{"formula": "diamond-cubic Ge", "sg": "Fd-3m", "case": "Fe interstitial defect", "xc": "r²SCAN", "distance from the Fe atom to its nearest neighbour, Ge (charge +1) [Å]": 2.49, "distance from the Fe atom to its nearest neighbour, Ge (charge 0) [Å]": 2.42}